Computed values

- LaB4 (space group P4/mbm, tetragonal): RPBE unit cell dimension a 7.354 Å, lattice parameter c 4.208 Å [measured: a = 7.323, c = 4.181 Å (tetragonal)]
- BaKB5O9 (space group P21/c, monoclinic): r2SCAN+rVV10 crystal cohesive energy 6.54 eV/atom
- α-Mg3Sb2: PBE unit cell dimension a 4.596 Å, lattice parameter c 7.274 Å [measured: a = 4.57, c = 7.22 Å]
- B2 MgY (space group Pm-3m, cubic): BLYP K0 38 GPa [measured: bulk modulus = 42 GPa (Voigt average from measured stiffnesses)]